Computed values

Calculations on an unsupported 8-cation-layer ZrO$_2$ (112) slab cleaved from the tetragonal P42/nmc phase (H$_2$O adsorbed on both surfaces at 4 per 37 Å² each, indexed to lattice parameters 3.6, 3.6 and 5.2 Å) with r2SCAN+rVV10 (remark: not checked against measurements; it may have no barrier to the lower form; only metastable) yield a mean QTAIM charge of the cations in cation plane 1 from the surface (top and bottom averaged) of 2.72 e, a mean QTAIM charge of the cations in cation plane 2 from the surface (top and bottom averaged) of 2.67 e, a mean QTAIM charge of the cations in cation plane 3 from the surface (top and bottom averaged) of 2.69 e and a mean QTAIM charge of the cations in cation plane 4 from the surface (top and bottom averaged) of 2.68 e.

Calculations on a freestanding (001)-oriented monoclinic Hf$_{0.5}$Zr$_{0.5}$O$_2$ (P21/c) thin film with a thickness of 5 cation layers (Hf and Zr alternating from plane to plane, clean and uncapped) with r2SCAN+rVV10 (remark: not checked against measurements) yield a mean QTAIM charge of the cations in cation plane 1 from the surface with the higher vacuum level of 2.60 e, a mean QTAIM charge of the cations in cation plane 2 from the surface with the higher vacuum level of 2.66 e, a mean QTAIM charge of the cations in cation plane 3 from the surface with the higher vacuum level of 2.66 e, a mean QTAIM charge of the cations in cation plane 4 from the surface with the higher vacuum level of 2.66 e and a mean QTAIM charge of the cations in cation plane 5 from the surface with the higher vacuum level of 2.59 e.

With r2SCAN+rVV10, we obtain for a freestanding (010)-oriented monoclinic HfO$_2$ (P21/c) thin film with a thickness of 6 cation layers (adsorbate density 2 NH$_3$/26 Å² on each face) (remark: not checked against measurements) a mean QTAIM charge of the cations in cation plane 1 from the surface (top and bottom averaged) of 2.61 e, a mean QTAIM charge of the cations in cation plane 2 from the surface (top and bottom averaged) of 2.65 e and a mean QTAIM charge of the cations in cation plane 3 from the surface (top and bottom averaged) of 2.65 e.